compound & space group & system & functional & remark & result \\
\hline
Ti3AlO & Cmcm & (110) surface, 5.8 Å film & HSEsol & - & density of states within about 0.2 eV of the Fermi level 0.548 states/eV per atom \\
Nb$_{2}$Rh & #140 & - & SCAN+rVV10 & - & density of states within about 0.2 eV of the Fermi level 0.802 states/eV per atom \\
V$_{3}$Mo$_{2}$Ru & #123 & - & MS0 & - & density of states within about 0.2 eV of the Fermi level 0.636 states/eV per atom \\
IrCo$_{2}$Al$_{4}$(0001) slab & #166 & t$_{film}$ = 6.5 Å & r²SCAN+rVV10 & - & density of states within about 0.2 eV of the Fermi level 0.627 states/eV per atom \\
TaNb$_{2}$Al$_{9}$(100) slab & #12 & t$_{film}$ = 4.3 Å & GGA-PBEsol & - & density of states within about 0.2 eV of the Fermi level 1.197 states/eV per atom \\
Nb$_{2}$MoGa$_{2}$(101) slab & #127 & t$_{film}$ = 10.9 Å & HISS & - & density of states within about 0.2 eV of the Fermi level 0.396 states/eV per atom \\
Co2AuSn4 & R-3m & (0001) surface, 9.0 Å film & SCAN+rVV10 & - & density of states within about 0.2 eV of the Fermi level 0.486 states/eV per atom \\
Sc5Ru4Pt & P4/mmm & - & HSEsol & - & density of states within about 0.2 eV of the Fermi level 0.379 states/eV per atom \\
TiZrTaSe6 & R3 & - & HSE06+D3(BJ) & - & density of states within about 0.2 eV of the Fermi level 0.335 states/eV per atom \\
ScAgAs$_{2}$ & - & slab model of the (101) surface, thickness ≈ 11 Å, indices referred to the ordered cell & HISS & - & density of states within about 0.2 eV of the Fermi level 0.310 states/eV per atom \\
YPt$_{2}$In(010) slab & #11 & t$_{film}$ = 10.9 Å & HSE06 & doubtful & density of states within about 0.2 eV of the Fermi level 0.435 states/eV per atom \\
VMo$_{3}$ & - & slab model of the (010) surface, ~9 Å slab cut parallel to the {110} planes of the cubic parent structure & vdW-DF3-opt2 & doubtful & density of states within about 0.2 eV of the Fermi level 0.784 states/eV per atom \\
SrRuP & #129 & - & MS1 & - & density of states within about 0.2 eV of the Fermi level 0.514 states/eV per atom \\
Rh$_{2}$NiIn$_{3}$(10-10) slab & #164 & t$_{film}$ = 7.8 Å & WC & - & density of states within about 0.2 eV of the Fermi level 0.518 states/eV per atom \\
Ag$_{2}$Cu$_{7}$ & #139 & - & GGA-PBEsol & - & density of states within about 0.2 eV of the Fermi level 0.301 states/eV per atom; elastic constant C11 189.7 GPa; elastic constant C12 116.5 GPa; elastic constant C13 152.4 GPa; elastic constant C33 148.1 GPa; elastic constant C44 86.27 GPa \\
Fe$_{2}$ZnAl(100) slab & #119 & t$_{film}$ = 7.2 Å & mBEEF & - & density of states within about 0.2 eV of the Fermi level 0.652 states/eV per atom; spin polarisation near the Fermi level -44.25 %; largest spin moment on one atom 2.813 μB \\
Rh$_{5}$Cu(110) slab & #12 & t$_{film}$ = 6.8 Å & GGA-PBEsol & - & density of states within about 0.2 eV of the Fermi level 1.802 states/eV per atom \\
Mg$_{8}$Ga & #139 & - & SOGGA & - & density of states within about 0.2 eV of the Fermi level 0.391 states/eV per atom \\
WRhNi$_{6}$ & #139 & - & LDA & - & density of states within about 0.2 eV of the Fermi level 1.203 states/eV per atom; largest spin moment on one atom 0.000 μB \\
SrAu$_{2}$Sn$_{2}$(100) slab & #129 & t$_{film}$ = 4.6 Å & rMS-RPBEl & doubtful & density of states within about 0.2 eV of the Fermi level 0.542 states/eV per atom \\
Ni$_{4}$Zn(100) slab & #87 & t$_{film}$ = 8.3 Å & HSE06 & - & density of states within about 0.2 eV of the Fermi level 0.182 states/eV per atom; spin polarisation near the Fermi level -6.73 %; largest spin moment on one atom 1.033 μB \\
Ti$_{2}$VGe$_{2}$(101) slab & #127 & t$_{film}$ = 6.2 Å & HSE06 & - & density of states within about 0.2 eV of the Fermi level 0.546 states/eV per atom \\
W$_{2}$PtPd$_{3}$ & - & slab model of the (110) surface, about 9 Å thick, orientation given in the ordered crystal's axes, with silver in place of the outermost palladium & OFR2 & - & density of states within about 0.2 eV of the Fermi level 0.589 states/eV per atom \\
Ta2Al & I4/mcm & - & LDA & - & density of states within about 0.2 eV of the Fermi level 0.585 states/eV per atom \\
Ti$_{2}$PtNi$_{2}$ & - & slab model of the (100) surface, about 10 Å thick, orientation given in the ordered crystal's axes, with cobalt in place of the outermost nickel & HSE06 & - & density of states within about 0.2 eV of the Fermi level 0.630 states/eV per atom \\
Ca3Mg3In2Ga & - & (10-10) film, about 14 Å thick (on the ordered crystal's own axes), with Li for the outermost Ca & HSE06 & doubtful & density of states within about 0.2 eV of the Fermi level 0.350 states/eV per atom \\
Mg5IrPd4 & P4/mmm & - & BEEF-vdW & - & density of states within about 0.2 eV of the Fermi level 0.294 states/eV per atom \\
Au3In2Sb & Cmcm & (010) surface, 7.4 Å film & HSEsol & doubtful & density of states within about 0.2 eV of the Fermi level 0.392 states/eV per atom \\
Mg$_{2}$CdN$_{2}$ & #139 & - & r²SCAN+rVV10 & - & density of states within about 0.2 eV of the Fermi level 0.158 states/eV per atom \\
Cr$_{2}$GaC(11-20) slab & #166 & t$_{film}$ = 5.7 Å & HSE06 & - & density of states within about 0.2 eV of the Fermi level 0.217 states/eV per atom; spin polarisation near the Fermi level -11.32 %; largest spin moment on one atom 2.686 μB \\
LaRhNiSi$_{2}$(100) slab & #119 & t$_{film}$ = 8.1 Å & LDA & - & density of states within about 0.2 eV of the Fermi level 0.542 states/eV per atom \\
TiPtSi2 & Pmn21 & (100) surface, 6.0 Å film & WC & - & density of states within about 0.2 eV of the Fermi level 0.607 states/eV per atom \\